According to r2SCAN-L, Sn₅Pb₃Se₈ (Cm, #8) (remark: doubtful: it includes the strain energy of another functional's geometry) has a heat of formation of -0.5 eV atom⁻¹.

According to PBEsol, Hf2Au3 (P4/nmm) has a heat of formation of -0.6 eV atom⁻¹.

At the PET-MAD-S 1.6 (machine-learned potential) level, Pd₈AuIn₂ (C2/m, #12) shows a heat of formation of -0.3 eV atom⁻¹.

At the HSE06 level, Al₂SiO₅ (Cmcm, #63) shows a heat of formation of -3.0 eV atom⁻¹. Experimentally, Al2SiO5 (sillimanite, Pnma) has a formation enthalpy of -3.35 eV/atom (298.15 K).

At the r²SCAN level, Mg₂Ag₄SnGeSe₈ (C2, #5) shows a heat of formation of -0.6 eV atom⁻¹.

At the optB88-vdW level, LiAgAl₂S₄ (I4̄, #82) shows a heat of formation of -1.2 eV atom⁻¹.

At the SevenNet-0 (machine-learned potential) level, Pd₈In (I4/mmm, #139) shows a heat of formation of -0.2 eV atom⁻¹.

According to LDA, CsVSe3 (C2221) (remark: doubtful: it includes the strain energy of another functional's geometry) has a heat of formation of -0.9 eV atom⁻¹.

At the MACE-MPA-0 (machine-learned potential) level, Y6NiGe2 (P-62m) shows a heat of formation of -0.5 eV atom⁻¹.

According to PBEsol, Hg₆ZnCd₅Se₄Te₈ (Fmm2, #42) has a heat of formation of -0.3 eV atom⁻¹.

At the HSE06 level, Pt₂Pd₂Ni₅ (C2/m, #12) (remark: doubtful: it includes the strain energy of another functional's geometry) shows a heat of formation of -0.3 eV atom⁻¹.

According to PBEsol, YNiGe₂ (Cmcm, #63) has a heat of formation of -0.8 eV atom⁻¹.

At the PBEsol level, Ca6SnSiO2 (I4/mmm) shows a heat of formation of -1.6 eV atom⁻¹.

According to HSE06, 9R-BaGeO₃ has a heat of formation of -2.3 eV atom⁻¹.

According to r²SCAN, a nanosheet of Ge₄Se₃Te (P2₁/m, #11) (1 layer) (remark: doubtful: it includes the strain energy of another functional's geometry) has a heat of formation of -0.1 eV atom⁻¹.

At the SG4 level, TiTa2Nb2 (C2/m) (remark: doubtful: it includes the strain energy of another functional's geometry) shows a heat of formation of 0.0 eV atom⁻¹.

At the r2SCAN+SOC level, La₂Ru₂Ir₂As₃P (C2, #5) shows a heat of formation of -0.9 eV atom⁻¹.

According to LDA, SrMgPt₂Zn (I4̄m2, #119) (remark: doubtful: it includes the strain energy of another functional's geometry) has a heat of formation of -0.7 eV atom⁻¹.

According to r²SCAN, MgHf₄N₅ (I4/m, #87) has a heat of formation of -1.8 eV atom⁻¹.

According to GAM, Tl2Pb2Se3 (C2/m) (remark: doubtful: it includes the strain energy of another functional's geometry) has a heat of formation of -0.4 eV atom⁻¹.

According to r²SCAN, Ti₅Pt₅Ge₃Si₂ (R3m, #160) has a heat of formation of -1.0 eV atom⁻¹.

According to PBEsol, Ba3LaRuZnO8 (Amm2) has a heat of formation of -2.3 eV atom⁻¹.

According to r²SCAN, LaYRu2Si2 (P4mm) has a heat of formation of -0.9 eV atom⁻¹.

At the MS-PBEl level, Zr₂O₂TeS (Cm, #8) (remark: doubtful: it includes the strain energy of another functional's geometry) shows a heat of formation of -2.1 eV atom⁻¹.

According to HSE06, SrSbO₂Cl (Cmcm, #63) has a heat of formation of -2.2 eV atom⁻¹.

According to PBEsol, Zn₂Sn₂AsSb₃ (C2, #5) has a heat of formation of 0.0 eV atom⁻¹.

According to r²SCAN, Rb₂GeClIBr₂ (Immm, #71) has a heat of formation of -1.5 eV atom⁻¹.

According to AM05, Zr₂VCN₂ (Imm2, #44) (remark: doubtful: it includes the strain energy of another functional's geometry) has a heat of formation of -1.4 eV atom⁻¹.

According to MACE-MPA-0 (machine-learned potential), Mg6Pt8ZnCd (Cmmm) has a heat of formation of -0.8 eV atom⁻¹.

According to BLYP+D3, Mg2CdHgSeTe3 (Pm) has a heat of formation of -0.7 eV atom⁻¹.

At the MS1 level, Sc₂InN (Cmcm, #63) (remark: doubtful: it includes the strain energy of another functional's geometry) shows a heat of formation of -1.2 eV atom⁻¹.

At the mBEEF level, InGa2BAs4 (Cm) (remark: doubtful: it includes the strain energy of another functional's geometry) shows a heat of formation of -0.2 eV atom⁻¹.